DFT results

When bronze-phase titania (uniaxially strained by +2.4% along [001]) is calculated with DFT-PBE, the mh* (harmonic average over directions) is 3.458 m0, the energy difference ΔE with respect to the unstrained lattice is 3.509 meV/atom and the uniaxial tensile stress (negative in compression) is 3.834 GPa. Measurements on unstrained TiO2 (anatase, I41/amd) find a hole mass of 0.8 m_e.
We ran GLLB-SC on ordered Ge1.5Si1.5N4 [C2] (uniaxially strained by -1% along [100]) (remark: doubtful) and found that its mh* (harmonic average over directions) is 1.439 m0.
We ran rev-vdW-DF2 on LiOH [P4/nmm] (+1% biaxial strain in the (001) plane) and found that its mh* (harmonic average over directions) is 1.888 m0, its energy difference ΔE with respect to the unstrained lattice is 0.213 meV/atom and its direction-averaged in-plane stress σip (positive for tension) is 0.767 GPa.
When KO6ScTi2 [Amm2] is calculated with PW91, the mh* (harmonic average over directions) is 1.614 m0.
We ran DFT-r2SCAN on ordered Mg0.4Zn0.6O [Imm2] ((010)-plane biaxial strain: +3%, cell clamped out of plane) and found that its mh* (harmonic average over directions) is 1.234 m0, its energy difference ΔE with respect to the unstrained lattice is 20.11 meV/atom and its direction-averaged in-plane stress σip (positive for tension) is 8.715 GPa.
When cadmium metatantalate (CdTa2O6) [P4_2/mnm] is calculated with DFT (LDA), the mh* (harmonic average over directions) is 1.976 m0.
We ran DFT (LDA) on ordered Sc0.5In0.5N [P3m1] (remark: doubtful) and found that its mh* (harmonic average over directions) is 0.647 m0.
We ran DFT-PBE on Cl4La3O4Sc [I4mm] (remark: doubtful) and found that its mh* (harmonic average over directions) is 1.035 m0.
We ran PBE+rVV10L on Ti2N2O [Cmc21] (remark: doubtful) and found that its mh* (harmonic average over directions) is 1.847 m0.
We ran r²SCAN+D3(BJ) on C2NbSb [P6_3mc] (under 1 GPa pressure) and found that its mh* (harmonic average over directions) is 0.482 m0.
We ran DFT-r2SCAN on ordered InGa0.5Al0.5S3 [P-6m2] (under 2 GPa pressure) (remark: doubtful) and found that its mh* (harmonic average over directions) is 1.014 m0.
When LaNb2O8Y [C2] ((010) plane strained biaxially by +3%) is calculated with DFT-PBEsol, the mh* (harmonic average over directions) is 1.764 m0, the energy difference ΔE with respect to the unstrained lattice is 19.16 meV/atom and the direction-averaged in-plane stress σip (positive for tension) is 7.778 GPa.
When Ca2O6SnTi [P4/mmm] is calculated with PBEsol+U (remark: doubtful), the mh* (harmonic average over directions) is 1.116 m0.
When ordered SrHf0.5Ti0.5O3 [Amm2] is calculated with DFT-PBE (remark: doubtful), the mh* (harmonic average over directions) is 1.395 m0.
We ran DFT (LDA) on Ga2B2N3As [Pmm2] (at 6 GPa) (remark: doubtful) and found that its mh* (harmonic average over directions) is 1.078 m0.
We ran DFT-r2SCAN on ordered Zn2Sn0.5Si0.5O4 [I-4] (remark: doubtful) and found that its mh* (harmonic average over directions) is 3.150 m0.
When In3AlPAs3 [R3m] is calculated with PBE+D3(BJ), the mh* (harmonic average over directions) is 0.087 m0.
When cadmium diphosphide (CdP2) [I4_122] (+3% shear deformation between [110] and [001]) is calculated with GLLB-SC, the mh* (harmonic average over directions) is 0.544 m0.
When ordered Cd0.5Zn0.5Ga2O4 [C2/m] ((001)-plane biaxial strain: +1%, cell clamped out of plane) is calculated with PBE+D3(BJ) (remark: doubtful), the mh* (harmonic average over directions) is 1.673 m0.
We ran r²SCAN+rVV10 on ordered In0.25Ga0.75P [R3m] ((11-20) plane strained biaxially by +0.8%) and found that its mh* (harmonic average over directions) is 0.260 m0.
We ran DFT-PBE on AlGa2LuO6 [R3] (uniaxially strained by -1% along [0001]) and found that its mh* (harmonic average over directions) is 2.119 m0, its energy difference ΔE with respect to the unstrained lattice is 0.804 meV/atom and its uniaxial tensile stress (negative in compression) is -2.160 GPa.
We ran DFT-PBE on ordered Hf0.5Zr0.5GeO4 [P-4m2] and found that its mh* (harmonic average over directions) is 1.643 m0.
We ran DFT-r2SCAN on Al2LaO6Y [P-3m1] and found that its mh* (harmonic average over directions) is 1.792 m0.
When cubic caesium antimonide [Fm-3m] (uniaxially strained by -2.4% along [110]) is calculated with RPBE (remark: doubtful), the mh* (harmonic average over directions) is 0.711 m0.